Simulation summary

* orthorhombic Rb2S3(110) with a cubic TaN(100) overlayer: r2SCAN+rVV10 minimum interfacial distance 2.56 Å, interface dipole potential 1.02 eV
* trigonal Si3N4(10-10) with a cubic CoSi2(111) overlayer: r2SCAN+rVV10 minimum interfacial distance 1.69 Å, interface dipole potential 1.02 eV